Within PET-OMAD-S (machine-learned potential), NiSr₂SbO₆ [Fm3̄m, #225] is found to have a Poisson's ratio (Voigt–Reuss–Hill average) of 0.264, a longitudinal wave velocity of the polycrystalline aggregate of 6.546 km s⁻¹, a transverse sound velocity v_t of the polycrystalline aggregate of 3.706 km s⁻¹ and a Θ_D (elastic) of 536.5 K.
Pb at the Sc position (Pb_Sc) (site 2 of 2) in ScYO₃ [R3, #146] (1 in 8) was studied in PET-OMat-S+D3(BJ) (machine-learned potential), where its substitution energy equals 6.6 eV.
Within WC, a B₂NP(110) slab [Pmc2₁, #26] (12.5 Å film) is found to have a calculated E_g (direct) of 1.251 eV.
As at the N position (As_N) in Be₂CaN₂ [I4/mcm, #140] (1 in 16) was studied in DFT (PBEsol), where its calculated largest E_g near the Fermi energy equals 1.858 eV and its calculated HOMO-LUMO gap equals 1.858 eV.
Within DFT (PBEsol), Sn₆NiCo₃Y [Cm, #8] is found to have a formation energy per atom of -0.3 eV/atom.
Within r²SCAN-L, Al₄Au₃MgSr₂ [C222, #21] is found to have a DOS within ~0.4 eV of E_F of 0.491 states/eV per atom.
a Cu₅NiPt₂(112̄0) slab [R3m, #160] (3.9 Å film) was studied in PET-OMat-S (machine-learned potential), where its surface energy σ equals 1.8 J/m^2.
Ti at the Cd position (Ti_Cd) in wurtzite CdS (5.56% Ti) was studied in WC (remark: doubtful: the moment doesn't fit the electron count, so bands are partly filled on this k-mesh), where its total magnetization of the cell equals 1.75 μB and its largest local spin magnetic moment μ_spin equals 1.449 μB.
A neutral Zn vacancy defect (Vac_Zn) (next to 1 Al and 1 Zn) in AlZn₃Sr₃ [P1̄, #2] (28-atom cell, from the pure elements) was studied in DFT (PBEsol), where its E_f equals 0.7 eV.
Within r2SCAN meta-GGA, ordered CdSe₀.₇₅Te₀.₂₅ [P3m1, #156] is found to have a calculated largest E_g near the Fermi energy of 0.437 eV and a calculated HOMO-LUMO gap of 0.437 eV.
a Sr₂OTe(110) slab [Cmcm, #63] (8.1 Å film) was studied in HISS+SOC (remark: doubtful: it includes the strain energy of another functional's geometry), where its surface energy σ equals 0.6 J/m^2.
Within r²SCAN+rVV10, a β-Co₂As₂O₇(110) slab [C2/m, #12] (5.0 Å film) is found to have a valence band maximum below the vacuum level of 6.4 eV.